According to DFT (PBEsol), the point defect N_O (site 1 of 3) in HfTi3O8 (#21) (1 in every 24 substituted) (remark: doubtful) has a maximum atom-resolved spin moment of 0.531 μB.